According to r2SCAN+rVV10, Cl7Cu2Sn2 (C2/m, #12) has a formation energy of -0.9 eV/atom.